At the transition-state theory on r2SCAN+rVV10 level, the reaction [C5H13O2Si]* + Ru(EtCp)2 → EtCp* + [C5H13O2Si]Ru(EtCp)* (Ru(EtCp)2 = bis(ethylcyclopentadienyl)ruthenium) at a full inhibitor layer of trimethoxy(propyl)silane (bound by Si(nPr)(OMe)3 + H* → SiC5H13O2* + CH4O; 2.5 per nm²) on a-HfO2 with an OH site density of 6.7 sites/nm² (1.19 nm² cell, gas at 10 Pa) (remark: not checked against measurements; from a constrained structure, not a true saddle; one patch of a glass that a learned potential made; with estimated vibrations) shows a log10 of the first-order pre-exponential factor for reaction of the adsorbed species in s⁻¹ at 250 °C of 12.5 and a log10 of the rate constant from the adsorbed state in s⁻¹ at 250 °C of -33.9.

At the r2SCAN+rVV10 level, the 180° wall between polar domains on the (10-10) plane of wurtzite AgI (the zigzag inversion boundary IDB*) (remark: not checked against measurements; sensitive to the k-mesh; a lower form on the path isn't counted) shows a domain wall formation energy (DWE) of -48.5 mJ/m².

At the harmonic transition-state theory on optB88-vdW//rev-vdW-DF2 level, the transfer of one fluorine atom from adsorbed Mo(NH3)F4 to the Mo/N-terminated β-Mo2N(001) surface to leave adsorbed Mo(NH3)F3 (remark: the same calculation in rev-vdW-DF2 missed its lab check on barriers) shows a log10 kf(200 °C) in s⁻¹ of 1.9, a log10 kf(300 °C) in s⁻¹ of 3.8, a log10 kf(400 °C) in s⁻¹ of 5.2 and a log10 of the reverse rate constant in s⁻¹ at 300 °C, per site at unit coverages of 5.3.

At the optB86b-vdW on r2SCAN geometries level, manganese at the aluminum position in tetragonal CuAl2 (I4/mcm, tetragonal) (rich limits set by the pure elements or spontaneous vacancies, ignoring other compounds) (remark: not checked against measurements) shows an E_sol(Mn), Cu-rich, μ_Mn = E_bulk(Mn) of 0.44 eV and an E_sol(Mn), Al-rich, μ_Mn = E_bulk(Mn) of 0.67 eV.

At the CCSD(T)//ωB97X-D3(BJ) level, the F-loss channel forming SiHClI⁻ in DEA to gaseous SiHFClI (remark: not checked against measurements) shows a minimum energy thermochemically required for the reaction at 0 K of 3.92 eV.

At the PBE0-D3(BJ)//ωB97X-D3(BJ) level, the gas-phase dissociative ionization e⁻ + Zr(OMe)3(SMe) → Zr(OMe)2(SMe) + OCH3⁺ (rearranged) + 2 e⁻ (remark: not checked against measurements) shows a minimum energy thermochemically required for the reaction at 0 K of 12.08 eV.

At the PBEsol level, a 2-atom Ir cluster on the β-Si3N4(10-10) surface terminated by 4.5 NH2 and 4.5 NH per nm² (unreacted with the surface) (remark: the same calculation in r2SCAN+rVV10 missed its lab check; may include a change of the surface itself; an atom lies within the surface; a lower flat form between the capping groups may have been missed; rests on an intact structure that is metastable against reacting with the surface) shows an energy of the heaped or upright form less the flat-lying form of 0.13 eV.

According to r2SCAN, a Zn atom (bonded to 4 O; 2.66 Å from the defect) at interstitial H (charge -1; as H on metal; nearest metals Zn at 1.7 Å, In at 1.9 Å, Zn at 2.7 Å, Ga at 2.9 Å and Zn at 3.4 Å) in a-InGaZnO (In:Ga:Zn = 1:1:2) (remark: such values missed their lab check; a learned potential made the glass; usually not the lowest form at this charge; includes a lasting rearrangement of the glass) has a ⁶⁷Zn NMR quadrupolar coupling parameter C_Q of 27.0 MHz and an EFG asymmetry parameter η of 0.64.

At the PBEsol ΔSCF on r2SCAN+rVV10 geometries level, a Si atom (in I2Si; bonded to 2 I, and to Si of the surface) of reacted SiI4 (split into I2Si (on Si) and 2 × I (on Si)) on clean Si(100)-p(2×2) with buckled dimers (coverage 0.85 per nm²) (remark: its lab check passed, but had no case like this; other products may be lower) shows a Si 2p3/2 BE (vs. E_vac of the adsorbate-free surface, one-point calibration to experiment) of 105.73 eV and a Si 2p3/2 chemical shift referenced to the substrate's own Si 2p3/2 line of 1.39 eV.

At the r2SCAN level, an O atom (neighbours Ga at 1.94 Å (which has 5 O), Zn at 2.04 Å (4 O), Zn at 2.13 Å (4 O), In at 2.16 Å (4 O); 2.65 Å from the defect) at an O vacancy (charge 0; the missing O was bonded to 3 In and 1 Zn; nearest metals In at 1.8 Å, In at 2.0 Å, Zn at 2.1 Å, In at 2.6 Å and Ga at 3.3 Å) in a-InGaZnO (In:Ga:Zn = 2:1:1) (remark: not checked against measurements; a learned potential made the glass; with the core hole its sign may differ) shows an initial-state ΔBE(O 1s) vs. the O mean in the defect-free film of 0.53 eV and an initial-state ΔBE(O 1s) vs. the same atom without the defect of 0.55 eV.

At the transition-state theory on rev-vdW-DF2//r2SCAN+rVV10 level, tricarbonyl(cycloheptatriene)molybdenum adsorbed on a full inhibitor layer of 3-hexyne (bound by hexyne → C6H9* + ½ H2; 3.4 per nm²), less one molecule per cell, on bare W(110) (1.48 nm² cell) (remark: not checked against measurements; it binds more strongly between the inhibitors; with estimated vibrations) shows a lg(k_des/s⁻¹), molecular desorption, T = 150 °C of 12.7.

According to scalar-relativistic r2SCAN, the Al + Ta system (two neutral atoms in free space) (lowest electronic state found, spin-unrestricted) has an expectation value of the total spin-squared operator S² at r = 1.2 Å of 2.10, an expectation value of the total spin-squared operator S² at r = 1.3 Å of 2.02, an expectation value of the total spin-squared operator S² at r = 1.4 Å of 2.02, an expectation value of the total spin-squared operator S² at r = 1.5 Å of 2.02, an expectation value of the total spin-squared operator S² at r = 1.6 Å of 2.02 and an expectation value of the total spin-squared operator S² at r = 1.8 Å of 2.04.

According to HSE06 + transition-state theory with r2SCAN prefactors, interstitial H in amorphous Ga-Zn-O with an Ga/Zn atomic ratio of 5/1 (mean over sites) (remark: a learned potential made the glass; not checked against measurements) has a log10 proton-transfer rate constant (s⁻¹) at 100 °C, O–H···O → O···H–O, lowest-barrier hop, q = +1 of 4.7, a log10 proton-transfer rate constant (s⁻¹) at 250 °C, O–H···O → O···H–O, lowest-barrier hop, q = +1 of 7.0 and a log10 proton-transfer rate constant (s⁻¹) at 400 °C, O–H···O → O···H–O, lowest-barrier hop, q = +1 of 8.4.

At the r2SCAN+rVV10 level, the removal of one surface atom as H2O(g) on initially bare α-Al2O3(0001), after adsorbing 2.9 HBr per nm² (1.37 nm² cell) (remark: not checked against measurements; an upper bound) shows an energy cost of removal at the easiest site found, with any ligands abstracted from the surface of 2.97 eV.

At the scalar-relativistic ωB97M-V level, the F + Y system (two neutral atoms in free space) (lowest electronic state found, spin-unrestricted) (remark: unlike r2SCAN's) shows a net number of unpaired spins at a separation of 0.3 Å of 2, a net number of unpaired spins at a separation of 0.35 Å of 2, a net number of unpaired spins at a separation of 0.4 Å of 2, a net number of unpaired spins at a separation of 0.45 Å of 2, a net number of unpaired spins at a separation of 0.5 Å of 2 and a net number of unpaired spins at a separation of 0.6 Å of 2.

At the r2SCAN+rVV10 level, Mo(110) with adsorbed SiH2Cl2 and no other surface species or termination layer (coverage 0.89 per nm², reacted: split into SiH2 (on Mo) and 2 × Cl (on Mo), 2 Si-Cl bonds opened) (remark: this method missed its lab check; other products may be lower) shows a ΔE_ads, reactive, from the gas phase (exothermic < 0) of -4.74 eV.

At the RPBE//rev-vdW-DF2 level, F loss from TiF4* to give TiF3* and F* on the Si-terminated (111) facet of C54-type TiSi2 already carrying 8.8 Si adatoms per nm² (1.36 nm² cell) (remark: DFT didn't follow the whole path; the saddle is mainly another motion than the bond's breaking; the reactant is unbound in this method, so this means little) shows a reaction barrier measured from the adsorbed reactant of 0.80 eV.

At the r2SCAN+rVV10 level, Cl2 adsorbed on the clean Cu2O(111) surface (coverage 0.81 per nm², reacted: split into 2 × Cl (on Cu), 1 Cl-Cl bond opened) (remark: the gap nearly closes, so it's sensitive to the cell and method; distant slab atoms move, so it may depend on the cell's size; the surface is metastable, as it has a lower form) shows a total Bader charge of the atoms originally in the adsorbate of -1.06 e and an adsorbate-induced shift of the vacuum level of 0.41 eV.

At the r2SCAN+rVV10 level, boron-doped wurtzite Al0.67Sc0.33N (8.33% of cation sites) ((0001) film at -1% biaxial strain, one quasi-random Al28Sc16B4N48 cell) shows a volume per cation of 22.26 Å^3, a c/a of 1.551, an average internal structural parameter u of 0.3979 and a (σxx + σyy)/2 with z along the plane normal, tensile positive of -3.0 GPa.

At the rev-vdW-DF2 level, the reaction NH* + O* → OH* + N* on Si-terminated tetragonal WSi2(112) (remark: not checked against measurements; the surface itself rearranges) shows an energy change of the surface reaction, each species adsorbed on its own of 0.00 eV.

According to LAK + Boltzmann transport with a constant relaxation time, hexagonal Zr5Sn3Si (P63/mcm, hexagonal) (r2SCAN structure) (remark: the same calculation in r2SCAN missed its lab check on Hall coefficients for a constant mean free path; so anisotropic that a polycrystal's value can lie far from the mean) has a normal Hall coefficient at 295 K (low field along a, negative for n-type conduction) of -3.05 ×10⁻¹⁰ m³/C, an ordinary part of the weak-field Hall coefficient at 295 K for H//c (RH < 0 if electron-like) of -2.40 ×10⁻¹⁰ m³/C and a direction-averaged ordinary low-field Hall coefficient RH at 295 K (negative for electrons) of -2.83 ×10⁻¹⁰ m³/C.

According to ωB97M-V//ωB97X-D3(BJ), the gas-phase dissociative electron attachment e⁻ + GeCl3(StBu) → GeCl2(StBu)⁻ + Cl (remark: not checked against measurements) has a minimum energy thermochemically required for the reaction at 0 K of 0.45 eV.

According to transition-state theory on r2SCAN+rVV10, the reaction O-H* + MoCl5 → O-MoCl4* + HCl at a full inhibitor layer of tris(dimethylamino)(methyl)silane (bound by SiMe(NMe2)3 + H* → SiC5H15N2* + C2H7N; 1.4 per nm²), less one molecule per cell, on amorphous SiO2 with 4.1 OH per nm² (1.45 nm² cell, gas at 10 Pa) (remark: not checked against measurements; one patch of a glass that a learned potential made; the slab has a lower form; with estimated vibrations) has a log10 k_des (k_des in s⁻¹) for the gaseous product at 400 °C of 12.5 and a log10 γ (γ = reaction probability per collision) at 400 °C of -1.7.

According to r2SCAN+rVV10, Ni (single atom) / free-standing pristine 1L 1T-PtSe2 (at the transition state for passing through) has an energy required to deform the sheet of 3.71 eV.